Crystal  Symmetry  System  Functional  Remark  Interstitial N–vacancy binding energy without zero-point correction (positive = attractive) [eV]  N–vacancy binding energy (relative to interstitial N, positive for attraction, with r2SCAN ZPE correction) [eV]
Ag  Fm-3m, #225  N trapped at a vacancy, N next to 5 Ag  PBEsol on rescaled r2SCAN geometries  not checked against measurements; a site further from the vacancy may bind it more  0.14  0.15